Within DFT (r2SCAN), Ce2Ga3Sn3 (space group Pmmm) is found to have a maximum local magnetic moment of 0.84 Bohr magnetons, a volume magnetization μ0M of 0.00 T, a magnitude of the spin polarization at the Fermi level of 0.00 % and an energy of the lowest non-ferromagnetic order relative to the ferromagnetic state of -11 meV per magnetic atom.
Within DFT (r2SCAN), Bi12In3TiO28 (space group P1) (remark: the magnetic order is undecided) is found to have a maximum local magnetic moment of 0.20 Bohr magnetons, a volume magnetization μ0M of 0.00 T and an energy of the lowest non-ferromagnetic order relative to the ferromagnetic state of 0.0 meV per magnetic atom.